{"compound": "surface-hydroxylated α-Al2O3(0001) with bridge-bonded OH at an areal density of 15.3 nm⁻²", "system": "band of the O-H stretch of hydrogen-bonded OH bonded to two Al (the lower in wavenumber of 2 such; one mode per cell) at the reacting site before the step O-H* + O-Hf(OH)3* → (O)2Hf(OH)2* + H2O (earlier: HfCl4 binds at O-H and loses Cl as HCl, then H2O replaces the grafted group's Cl with OH, releasing HCl (three times)), 1.4 nm² surface cell", "method": "rev-vdW-DF2", "remark": "not checked against measurements", "IR band intensity per simulation cell (electric field along the surface normal) [km/mol]": 120}
{"compound": "amorphous-phase Ru36W24C40", "system": "rapidly cooled from the liquid state", "method": "PBEsol", "remark": "some light atoms bonded to each other; not fully relaxed; a learned potential made the glass", "density [g/cm3]": 12.5}